Simulation summary

compound; space group; case; method; result
CsRbH2I4; I422, #97; -; HSE06; computed smallest direct gap 4.733 eV
LaAgIn5; P4/mmm; -; PBEsol; incompressibility 60 GPa
V3W5; Im-3m, #229; using the Nb3W5 cell parameters; PBEsol; electrical resistivity at 300 K 7 μΩ cm
Ba3In2O6; I4/mmm; +4.5% shear strain between [110] and [001]; HSE12; softest optical mode frequency at q = 0 (negative if unstable) 59.00 cm^-1
Hg2BeSSe2; P3m1; -; HSE06; computed Eg 0.5 eV
BeCN2; I-4m2, #119; -; GW (G₀W₀@HSE06); computed Eg 6.7 eV
Ca2HfZrO6; C2/m, #12; -; GW (G₀W₀@r2SCAN); computed Eg 5.0 eV
ZnSnO3; Amm2; -; PBEsol; volume 17 Å³/atom